Simulation summary

A pair made of N-site O and the N vacancy in AlN (aluminum nitride) (charge +1, spin 1/2, about Cs symmetry, nucleus: Al with 3 N at 1.88 to 1.92 Å, 2.92 Å from the atom with the most spin) was studied in r²SCAN on HSE06 geometries, where its e²qQ/h of ²⁷Al equals 8.46 MHz and its site spin magnetisation (Voronoi-cell integration) equals 0.097 electrons.
Within r²SCAN on HSE06 geometries, Al-site Zr in alpha-Al2O3 (charge -1, spin 1, about C3 symmetry, nucleus: Al with 6 O at 1.84 to 1.97 Å, 4.76 Å from the atom with the most spin, mean of 3 alike) (remark: the sign means little, as η is near 1) is found to have an e²qQ/h of ²⁷Al of 2.02 MHz.
Within PBEsol on HSE06 geometries, a pair made of Al on a lattice site and Al on a lattice site in Si (charge -1, spin 1/2, about D3d symmetry, nucleus: Al with 3 Si at 2.40 to 2.41 Å and 1 Al at 2.64 Å, part of the defect and with the most spin, mean of 2 alike) is found to have an e²qQ/h of ²⁷Al of 9.55 MHz and a site spin magnetisation (Voronoi-cell integration) of 0.229 electrons.